Calculated properties

Tellurium replacing iodine (site 2 of 2) in beta-BiI (1/12 substitution) was studied in DFT-LDA (remark: doubtful), where its total magnetic moment per cell equals 0.490 μ_B and its maximum site-projected spin moment equals 0.123 μ_B.
Within r2SCAN meta-GGA, the (0 0 1) Fe2Mn surface in I4/mmm, #139 (5.3 Å thick film) is found to have a DOS near EF (about ±0.2 eV) of 0.695 states/eV per atom, a DOS spin polarization near EF of -40.86 % and a maximum site-projected spin moment of 3.010 μ_B.
Within r2SCAN meta-GGA, AgAlSSe in Cc (remark: doubtful: it includes the strain energy of another functional's geometry) is found to have a heat of formation of -0.8 eV per atom.
Within DFT (PBEsol), Cu2SSe3SnZn in P1, #1 is found to have a heat of formation of -0.4 eV per atom.